First-principles data

Within r²SCAN+U, the random-alloy phase of MgVAlO4 in I4_1/amd is found to have a ΔH_mix of 13.8 meV atom⁻¹, a ΔH_mix/[x(1 − x)] of 0.193 eV per shared site, a total spin moment per atom of 0.00 μB/atom, a density of 3.91 g/cc and an excess volume over the linear Vegard interpolation between end members of 0.4 %.
The random-alloy phase of ZrxCe1−xO2 (x = 0.875) in P2_1/c was studied in r2SCAN, where its ΔH_mix equals 29.9 meV atom⁻¹, its ΔH_mix/[x(1 − x)] equals 0.819 eV per shared site, its density equals 5.89 g/cc and its excess volume over the linear Vegard interpolation between end members equals 1.3 %.
Within r²SCAN+rVV10, the random-alloy phase of (SbxBi1−x)2Se3 (x = 0.25) in Pnma is found to have a ΔH_mix of 0.6 meV atom⁻¹, a ΔH_mix/[x(1 − x)] of 0.008 eV per shared site, a density of 7.17 g/cc and an excess volume over the linear Vegard interpolation between end members of 0.2 %.
The random-alloy phase of Sn1−xCx (x = 0.067) in Fd-3m was studied in r2SCAN, where its ΔH_mix equals 215.4 meV atom⁻¹, its ΔH_mix/[x(1 − x)] equals 3.462 eV per shared site, its density equals 5.73 g/cc and its excess volume over the linear Vegard interpolation between end members equals 0.3 %.